| Crystal | Symmetry | System | Method | Result |
|---|---|---|---|---|
| CsGeO6Cl | P312 | - | DFT (PBEsol) | VRH shear modulus G 30.46 GPa; VRH-averaged elastic modulus E 79.26 GPa; elastic constant C11 181.1 GPa; elastic constant C12 77.14 GPa; elastic constant C13 17.63 GPa; elastic constant C33 82.27 GPa |
| BaCrPO6 | P312 | on the lattice of BaMoPO6 | SCAN | maximum local spin moment 1.216 Bohr magnetons |
| ErAgTe2 | P-421m, tetragonal | pressurized to 1 GPa | DFT (r2SCAN) | volume per atom 29 Å3/atom |
| Ru4Cu | I4/m, tetragonal | - | MVS | mean density of states in a window of roughly ±0.2 eV centred on EF 1.278 states/eV per atom |